- NaScH4 [P4/mmm]: r2SCAN+rVV10 density 1.92 g/cm³, energy above competing phases 113 meV/atom, cohesive energy 2.85 eV/atom, states at Fermi level 0.08 per eV per atom
- Th5Bi3Sb [P63/mcm]: r2SCAN+rVV10 density 11.66 g/cm³, energy above competing phases -10 meV/atom, cohesive energy 5.48 eV/atom, states at Fermi level 0.80 per eV per atom
- NaTaN2 [R-3m]: r²SCAN density 8.10 g/cm³, energy above competing phases -166 meV/atom, cohesive energy 5.77 eV/atom
- MgSbSe2I [C2/m]: r2SCAN+rVV10 density 5.19 g/cm³, cohesive energy 3.12 eV/atom
- SnICl [Imma]: r2SCAN+rVV10 density 4.20 g/cm³, energy above competing phases 92 meV/atom, cohesive energy 2.87 eV/atom
- LaAu2Si2 [I4/mmm]: r²SCAN density 9.96 g/cm³, states at Fermi level 0.26 per eV per atom
- Ca3Pd [Cmcm]: r²SCAN density 2.97 g/cm³, energy above competing phases 7 meV/atom, cohesive energy 3.00 eV/atom, states at Fermi level 0.54 per eV per atom
- NaGeTaO5 [C2/c]: r2SCAN+rVV10 density 5.86 g/cm³, energy above competing phases 11 meV/atom, cohesive energy 6.01 eV/atom